When a free-standing (100) slab, 0.75 nm thick, of RuAl (Pm-3m, no. 221) (ordered array of 5.6 fluorine adatoms per nm² on the upper face of 5 atomic layers ending in aluminum on both sides) is calculated with r2SCAN (remark: not checked against measurements), the E_ads per F atom (vs. ½ F2, negative = exothermic, ZPE excluded) is -4.69 eV.

When a free-standing (110) slab, 0.72 nm thick, of Al3Sc (Pm-3m, no. 221) (ordered array of 4.2 fluorine adatoms per nm² on the upper face of 5 atomic layers ending in aluminum on both sides) is calculated with PBEsol on rescaled r²SCAN geometries (remark: not checked against measurements), the E_ads per F atom (vs. ½ F2, negative = exothermic, ZPE excluded) is -4.62 eV.

We ran r2SCAN on a free-standing (100) slab, 1.1 nm thick, of Mo (Im-3m, no. 229) (thickness: 7 atomic layers, adsorbate: F (ordered, top side only), coverage: 10.1 atoms/nm²) (remark: not checked against measurements; for the clean film: magnetic here, unlike the bulk, perhaps spuriously) and found that its E_ads per F atom (vs. ½ F2, negative = exothermic, ZPE excluded) is -4.57 eV.

When a free-standing 1.78 nm thick (111) film of Ir (Fm-3m) (8 atomic layers, with 7.8 F atoms/nm² adsorbed in an ordered layer on the top face) is calculated with r2SCAN (remark: not checked against measurements), the E_ads per F atom (vs. ½ F2, negative = exothermic, ZPE excluded) is -2.47 eV.

When a free-standing (10-10) slab, 0.84 nm thick, of MoP (P-6m2, no. 187) (6 atomic planes, different top and bottom terminations (top: P), ordered array of 9.7 F adatoms per nm² on the upper surface) is calculated with PBEsol on rescaled r²SCAN geometries (remark: not checked against measurements), the E_ads per F atom (vs. ½ F2, negative = exothermic, ZPE excluded) is -3.30 eV.

When a free-standing (111) slab, 0.74 nm thick, of NiAl (Pm-3m, no. 221) (ordered array of 7.1 fluorine adatoms per nm² on the upper face of 9 atomic layers ending in aluminum on both sides) is calculated with PBEsol on rescaled r²SCAN geometries (remark: not checked against measurements), the E_ads per F atom (vs. ½ F2, negative = exothermic, ZPE excluded) is -4.27 eV.

We ran RPBE on rescaled r²SCAN geometries on a free-standing (111) slab, 1.23 nm thick, of CoSi2 (Fm-3m, no. 225) (12 atomic layers, Si termination top and bottom, bulk-truncated d12(Si–Co) = 0.77 Å, ordered F adatoms (8.2 nm⁻²) on the top face only) (remark: not checked against measurements) and found that its E_ads per F atom (vs. ½ F2, negative = exothermic, ZPE excluded) is -3.73 eV.

When a free-standing (100) slab, 0.76 nm thick, of Rh (Fm-3m, no. 225) (thickness: 4 atomic layers, adsorbate: F (ordered, top side only), coverage: 6.9 atoms/nm²) is calculated with r2SCAN (remark: not checked against measurements; magnetic here, unlike the bulk, perhaps spuriously), the E_ads per F atom (vs. ½ F2, negative = exothermic, ZPE excluded) is -3.02 eV.

When a free-standing 1.71 nm thick (0001) film of Ru (P63/mmc) (8 atomic layers, with 7.9 F atoms/nm² adsorbed in an ordered layer on the top face) is calculated with PBEsol on rescaled r²SCAN geometries (remark: not checked against measurements), the E_ads per F atom (vs. ½ F2, negative = exothermic, ZPE excluded) is -3.01 eV.

When a free-standing (111) slab, 1.86 nm thick, of Cu (Fm-3m, no. 225) (thickness: 9 atomic layers, adsorbate: F (ordered, top side only), coverage: 9 atoms/nm²) is calculated with PBEsol on rescaled r²SCAN geometries (remark: not checked against measurements), the E_ads per F atom (vs. ½ F2, negative = exothermic, ZPE excluded) is -2.68 eV.

When a free-standing (001) slab, 0.84 nm thick, of NiSi (Pnma, no. 62) (12 atomic layers, Si termination top and bottom, bulk-truncated d12(Si–Ni) = 0.59 Å, ordered F adatoms (5.9 nm⁻²) on the top face only) is calculated with r2SCAN (remark: not checked against measurements), the E_ads per F atom (vs. ½ F2, negative = exothermic, ZPE excluded) is -4.66 eV.

We ran RPBE on rescaled r²SCAN geometries on a free-standing (001) slab, 1.17 nm thick, of MoSi2 (I4/mmm, no. 139) (9 atomic layers, Si termination top and bottom, bulk-truncated d12(Si–Mo) = 1.29 Å, ordered F adatoms (9.7 nm⁻²) on the top face only) (remark: not checked against measurements) and found that its E_ads per F atom (vs. ½ F2, negative = exothermic, ZPE excluded) is -4.10 eV.